First-principles data

Crystal; Case; Method; Remark; Result
5-atom ruthenium cluster supported on hydroxylated α-Al₂O₃(0001) bearing 15.3 bridging OH per square nanometre; lowest heaped or upright form; r2SCAN+rVV10; the program warned about an electronic state; "min. d(Ru–Ru), intracluster 2.26 angstrom; distance to the nearest surface H atom 2.13 angstrom; net Bader charge of the cluster 0.01 e; Hirshfeld-partitioned net spin moment on the supported cluster 2.2 μB; adhesion energy relative to the free cluster frozen in its supported geometry (positive = bound) 2.59 eV"
IrO₂(110)-supported Ru_2 cluster (bare support); lowest flat-lying form; r2SCAN+rVV10; the thin slab distorts; "min. d(Ru–Ru), intracluster 2.32 angstrom; distance to the nearest surface O atom 1.94 angstrom; net Bader charge of the cluster 1.20 e; Hirshfeld-partitioned net spin moment on the supported cluster 3.0 μB; adhesion energy relative to the free cluster frozen in its supported geometry (positive = bound) 7.38 eV"
Ru_5/θ-TaN(0001) with 1 ML NH occupying the next N sites; lowest heaped or upright form; DFT (PBEsol); an idealized termination; "min. d(Ru–Ru), intracluster 2.17 angstrom; distance to the nearest surface N atom 2.04 angstrom; net Bader charge of the cluster 0.81 e; Hirshfeld-partitioned net spin moment on the supported cluster 1.8 μB; adhesion energy relative to the free cluster frozen in its supported geometry (positive = bound) 6.62 eV"
cluster of 3 Ru atoms on W(110); lowest flat-lying form; r2SCAN+rVV10; -; "min. d(Ru–Ru), intracluster 2.88 angstrom; distance to the nearest surface W atom 2.39 angstrom; net Bader charge of the cluster -1.71 e; Hirshfeld-partitioned net spin moment on the supported cluster 0.0 μB; adhesion energy relative to the free cluster frozen in its supported geometry (positive = bound) 17.06 eV"
6-atom Ru cluster on single-layer hexagonal BN; lowest heaped or upright form; r2SCAN+rVV10; -; "min. d(Ru–Ru), intracluster 2.22 angstrom; distance to the nearest surface B atom 2.30 angstrom; net Bader charge of the cluster 0.35 e; Hirshfeld-partitioned net spin moment on the supported cluster 1.8 μB; adhesion energy relative to the free cluster frozen in its supported geometry (positive = bound) 2.40 eV"
Ru_3/α-cristobalite SiO₂(101) with 4.9 single Si–OH groups per nm²; lowest heaped or upright form; r2SCAN+rVV10; may include a change of the surface itself; "min. d(Ru–Ru), intracluster 2.33 angstrom; distance to the nearest surface O atom 2.39 angstrom; net Bader charge of the cluster 0.14 e; Hirshfeld-partitioned net spin moment on the supported cluster 7.8 μB; adhesion energy relative to the free cluster frozen in its supported geometry (positive = bound) 1.63 eV"
ZrN(100)-supported Ru_5 cluster (bare support); lowest flat-lying form; r2SCAN+rVV10; -; "min. d(Ru–Ru), intracluster 2.91 angstrom; distance to the nearest surface N atom 1.94 angstrom; net Bader charge of the cluster -2.90 e; Hirshfeld-partitioned net spin moment on the supported cluster 0.0 μB; adhesion energy relative to the free cluster frozen in its supported geometry (positive = bound) 20.33 eV"
a 3-atom Ru cluster on monolayer WSe2; lowest flat-lying form; r2SCAN+rVV10; the flat form isn't level; "min. d(Ru–Ru), intracluster 2.22 angstrom; distance to the nearest surface Se atom 2.29 angstrom; net Bader charge of the cluster 0.31 e; Hirshfeld-partitioned net spin moment on the supported cluster 3.7 μB; adhesion energy relative to the free cluster frozen in its supported geometry (positive = bound) 2.56 eV"